Simulation summary

DFT (r2SCAN) run on hexagonal TaSi₂ (tantalum silicide) in P6₂22, hexagonal, lithium diffusion via vacancies, on Si's site, paired with a vacancy of Si, rich limits set by the pure elements or spontaneous vacancies, ignoring other compounds (remark: this method missed its lab check; a lower, disordered structure isn't counted; diffusion in real samples may be far faster) finished: activation energy of diffusion with equilibrium vacancies, Ta-rich = 2.12 eV, activation energy of diffusion with equilibrium vacancies, Si-rich = 2.81 eV
scalar-relativistic r2SCAN run on free pair of neutral fluorine and gold atoms, lowest electronic state found, classical scattering by the repulsive part of the potential, Au striking F at rest, by laboratory energy (remark: not checked against measurements) finished: S_n at 1137 eV = 584 eV Å², S_n at 3410 eV = 1080 eV Å², S_n at 11368 eV = 1890 eV Å², S_n at 34103 eV = 2790 eV Å²
r2SCAN with semicore states run on non-crystalline In-Ga oxide of metal composition In:Ga = 1:1, Ga atom (bonded to 5 O at 1.87 to 2.01 Å), defect-free, quenched sample 1 (remark: such values missed their lab check; a learned potential made the glass) finished: nuclear quadrupole coupling constant C_Q of ⁷¹Ga = 17.0 MHz
harmonic transition-state theory on rev-vdW-DF2 run on the reaction SiH2N(CH3)2* → N(CH3)2* + SiH2* on Si-terminated tetragonal WSi2(112) (remark: this method missed its lab check on barriers) finished: base-10 logarithm of the forward reaction rate constant in s⁻¹ at 200 °C = 8.4, base-10 logarithm of the forward reaction rate constant in s⁻¹ at 300 °C = 9.2, base-10 logarithm of the forward reaction rate constant in s⁻¹ at 400 °C = 9.8, log10 of the reverse rate constant in s⁻¹ at 300 °C, per site at unit coverages = 8.2
r2SCAN ΔSCF on r2SCAN+rVV10 geometries run on bare w-ZnO(101̄0), surface Zn atom (bonded to 3 O, and to Cl of the adsorbate; level with the adsorbate-free surface's top heavy atom; one of 2 alike) beside the adsorbed product of the step MoO2Cl2 → MoO2Cl* + Cl*, coverage 0.75 per nm² (remark: its lab check passed, but had no case like this; its calibration, in a metal, may not carry over; the product may have lower forms) finished: E_B(Zn 2p3/2) (adsorbate-free surface E_vac = 0, calibrated to one experimental line) = 1026.97 eV
HISS run on nitrogen substituting for oxygen in amorphous indium gallium zinc oxide (In:Ga:Zn = 3:1:2), at an O site originally bonded to In at 2.08 Å, In at 2.16 Å, In at 2.20 Å, In at 2.28 Å (remark: a learned potential made the glass; not checked against measurements, and a related check on crystals missed; one site in one model) finished: energy of the oxygen vacancy filling reaction with half a molecule of N₂ (defect charge 0 unfilled and -1 filled, Fermi level at the conduction band minimum, negative if favoured) = -0.24 eV, energy of the oxygen vacancy filling reaction with half a molecule of N₂ (defect charge +2 unfilled and -1 filled, Fermi level at the conduction band minimum, negative if favoured) = -1.64 eV
DFT (r2SCAN) run on low-density a-InGaZnO₄ model with ρ = 5.53 g·cm⁻³, O atom (bonded to 3 In and 1 Zn; to 2 In and 1 Zn without the defect; 3.01 Å from the defect) at an O vacancy holding two H (charge 0; as two H on metals; the missing O was bonded to 1 In, 1 Ga and 1 Zn; nearest metals Zn at 2.6 Å, In at 2.6 Å, Ga at 2.7 Å, Zn at 2.9 Å and Zn at 3.2 Å) (remark: not checked against measurements; a learned potential made the glass; with the core hole its sign may differ) finished: initial-state chemical shift of the O 1s binding energy from its mean in the defect-free film = -0.37 eV, ΔE_B(O 1s, initial state) with respect to the same site in the defect-free cell = 0.21 eV
ωB97M-V//PBE0-D3(BJ) run on gaseous Ru(hfac)2(CO)2, hfac: hexafluoroacetylacetonato finished: ground-state multiplicity = 1
rev-vdW-DF2//r2SCAN+rVV10 run on methyl-terminated amorphous SiO₂ with residual OH (2.8 Si-CH₃ and 1.4 OH per nm²), a model of SiOCH, reaction [C2H3O2]* + MoCl5 → Cl* + [C2H3O2]MoCl4 at a full inhibitor layer of acetic acid (bound by AcOH + OH* → C2H3O2* + H2O; 0.7 per nm²), 1.45 nm² cell (remark: not checked against measurements; from a constrained structure, not a true saddle; one patch of a glass that a learned potential made; the slab may have a lower form) finished: TS energy relative to separated reactants = 0.71 eV, activation energy E_a referenced to the adsorbed state = 1.16 eV
rev-vdW-DF2 run on reaction Ti(CH3)Cl3(g) + 7/4 Si2H6(g) → TiSi2(s) + 3/2 SiCl2(g) + 19/4 H2(g) + CH4(g) (remark: this method missed its lab check, putting depositions too far uphill) finished: electronic energy change of the reaction, ΔE = 0.36 eV, free energy change of the reaction at 200 °C, 1 bar of each gas = -2.06 eV, free energy change of the reaction at 300 °C, 1 bar of each gas = -2.53 eV, free energy change of the reaction at 400 °C, 1 bar of each gas = -3.00 eV
HSE06 (relaxed in HSE06) + transition-state theory with r2SCAN prefactors run on amorphous indium zinc oxide (In:Zn = 1:3 in atomic ratio) with interstitial hydrogen (remark: a learned potential made the glass; the activation energy is too high, to judge by measurements) finished: σ_Ea of the defect diffusion coefficient over samples, charge +1, 100 to 400 °C = 0.20 eV
ωB97M-V/SMD//B3LYP-D4 run on aqueous cleavage of the In-O bond of In(OH)2(H2O)-OGa(OH)2(H2O) (a cluster model of an oxide of In, Ga, Zn or Sn, such as IGZO or ITO) by HF, 3 further explicit waters, etchant at 1 mol/L, a path on which the metal first binds the new group (remark: this method missed its lab check; includes the metal's uptake of water; the metal may hold too few waters; forms with a further bridge, which can be much lower, were left out) finished: Gibbs free energy of association of the separated reactants into the reactant complex at 25 °C = -66.2 kJ/mol, G_rel of the first TS (In-F forming, In-O breaking) at 25 °C, referenced to the free reactants = -31.9 kJ/mol, relative Gibbs energy ΔG of the intermediate (bond uncleaved, incoming non-water group bound to the metal, 25 °C, separated reactants as zero) = -76.3 kJ/mol, ΔG(isolated reactants → transition state 2) for cleavage of the In–O bond at 25 °C = -34.3 kJ/mol, G(product complex) − G(separated reactants) at 25 °C = -55.3 kJ/mol
LAK on r2SCAN geometries run on amorphous In-Ga-Zn-O (In:Ga:Zn = 1:2:1), O atom (bonded to 2 In and 1 Ga; 3.03 Å from the defect) at interstitial H (charge +1; as a hydroxyl; nearest metals Ga at 2.5 Å, In at 2.7 Å, Zn at 2.7 Å, In at 2.9 Å and Ga at 2.9 Å) (remark: such values missed their lab check; a learned potential made the glass) finished: nuclear quadrupole coupling constant C_Q of ¹⁷O = 3.41 MHz
DFT (PBEsol) run on Ba- and Ta-codoped o-Hf₀.₅Zr₀.₅O₂ (Pca2₁), Ba at 6.25% and Ta at 12.5% of the cation sublattice, stress-free, one quasi-random Hf13Zr13Ta4Ba2O64 cell (remark: not checked against measurements) finished: Hill bulk modulus, B_H = 180 GPa, G_VRH = 93 GPa
HSE06 on r2SCAN geometries run on amorphous In-Ga-Zn oxide (In:Ga:Zn = 1:4:1), Ga atom (bonded to 4 O; 3.59 Å from the defect) at interstitial H (charge -1; as H on metal; nearest metals Ga at 1.6 Å, Zn at 2.5 Å, Ga at 2.7 Å, In at 2.9 Å and In at 3.3 Å) (remark: such values missed their lab check; a learned potential made the glass; usually not the lowest form at this charge) finished: nuclear quadrupole coupling constant C_Q of ⁷¹Ga = 18.5 MHz
transition-state theory on r2SCAN+rVV10 run on porous organosilicate glass (SiCOH) with a CH3:Si ratio of 2:3 (Si₂₇C₁₈O₄₅H₅₄ model), reaction Si-O + HCl → Si-Cl + H-O of one molecule with one Si-O bond, at one 1.61 Å bond picked as typical, with the attacked Si bonded to 4 O, and the leaving O to 2 Si at an angle of 149° to the bond (remark: not checked against measurements; the glass is a bond-switching model; may be several orders of magnitude too high; rough, as the saddle's unstable mode wasn't resolved; no tunnelling or back reaction) finished: log₁₀ of the elementary-step rate constant in s⁻¹ once the molecule has reached the bond, at 25 °C = -18.6, log₁₀ of the pseudo-first-order rate constant per bond in s⁻¹, in equilibrium with gas at 1 bar and 25 °C = -19.2